Simulation summary

epsilon-Cu15Si4 (111) surface by r²SCAN (remark: on the Cu side of (111), next to Cu) -> NH3 dissociation barrier relative to the adsorbed molecule at the r2SCAN level 1.59 eV, r²SCAN barrier height Eb for dissociative chemisorption of gaseous NH3 0.50 eV, energy of dissociatively adsorbed NH3 with adjacent fragments, using the r²SCAN functional -0.63 eV, ETS for NH3 dissociation in r2SCAN 0.498 eV
AlTi2V2N3 (10-10) surface in P63/mmc by r²SCAN (remark: on (10−10), next to V) -> NH3 dissociation barrier relative to the adsorbed molecule at the r2SCAN level 1.01 eV, r²SCAN barrier height Eb for dissociative chemisorption of gaseous NH3 0.15 eV, ETS for NH3 dissociation in r2SCAN 0.151 eV
ScTiO (001) surface in P4/nmm by r²SCAN (remark: on (001), next to Sc) -> NH3 dissociation barrier relative to the adsorbed molecule at the r2SCAN level 1.15 eV, r²SCAN barrier height Eb for dissociative chemisorption of gaseous NH3 0.45 eV, energy of dissociatively adsorbed NH3 with adjacent fragments, using the r²SCAN functional -1.75 eV, ETS for NH3 dissociation in r2SCAN 0.455 eV
HgPb4 (0001) surface in R-3m by r²SCAN (remark: on the Pb side of (0001), next to Pb) -> NH3 dissociation barrier relative to the adsorbed molecule at the r2SCAN level 2.25 eV, r²SCAN barrier height Eb for dissociative chemisorption of gaseous NH3 2.11 eV, energy of dissociatively adsorbed NH3 with adjacent fragments, using the r²SCAN functional 1.52 eV, ETS for NH3 dissociation in r2SCAN 2.115 eV
NbSn (100) surface in P213 by r²SCAN (remark: on (100), next to Nb) -> NH3 dissociation barrier relative to the adsorbed molecule at the r2SCAN level 0.98 eV, r²SCAN barrier height Eb for dissociative chemisorption of gaseous NH3 0.11 eV, ETS for NH3 dissociation in r2SCAN 0.111 eV
Mn2VGa in Fm-3m, (110) surface by r²SCAN (remark: on (110), N next to Mn and V, H to V) -> NH3 dissociation barrier relative to the adsorbed molecule at the r2SCAN level 0.90 eV, ETS for NH3 dissociation in r2SCAN -0.115 eV
BaAuZn2Ge in I4mm, (103) surface by r²SCAN (remark: on the second side of (103), N next to Ba, H to Ba and Ge) -> NH3 dissociation barrier relative to the adsorbed molecule at the r2SCAN level 1.20 eV, r²SCAN barrier height Eb for dissociative chemisorption of gaseous NH3 0.58 eV, ETS for NH3 dissociation in r2SCAN 0.577 eV
CsCl-type ZrZn (100) surface by r²SCAN (remark: on the Zr side of (100), next to Zr) -> NH3 dissociation barrier relative to the adsorbed molecule at the r2SCAN level 0.43 eV, energy of dissociatively adsorbed NH3 with adjacent fragments, using the r²SCAN functional -3.11 eV, ETS for NH3 dissociation in r2SCAN -0.826 eV
TiCu2 (001) surface in Cmcm by r²SCAN (remark: on (001), N next to Ti, H to Cu and Ti) -> NH3 dissociation barrier relative to the adsorbed molecule at the r2SCAN level 1.02 eV, energy of dissociatively adsorbed NH3 with adjacent fragments, using the r²SCAN functional -1.40 eV, ETS for NH3 dissociation in r2SCAN -0.31 eV
Hf2Ti2N3 in C2/m, (31-1) surface by r²SCAN (remark: on (31−1), next to Hf) -> NH3 dissociation barrier relative to the adsorbed molecule at the r2SCAN level 0.81 eV, ETS for NH3 dissociation in r2SCAN -0.163 eV
Sc4GeS2 (130) surface in Cmcm by r²SCAN (remark: on (130), next to Sc) -> NH3 dissociation barrier relative to the adsorbed molecule at the r2SCAN level 0.79 eV, energy of dissociatively adsorbed NH3 with adjacent fragments, using the r²SCAN functional -2.45 eV, ETS for NH3 dissociation in r2SCAN -0.294 eV
PrCu3Ga2 (110) surface in Cmmm by r²SCAN (remark: on the PrGa side of (110), N next to Pr, H to Ga and Pr) -> NH3 dissociation barrier relative to the adsorbed molecule at the r2SCAN level 0.99 eV, r²SCAN barrier height Eb for dissociative chemisorption of gaseous NH3 0.18 eV, energy of dissociatively adsorbed NH3 with adjacent fragments, using the r²SCAN functional -0.98 eV, ETS for NH3 dissociation in r2SCAN 0.176 eV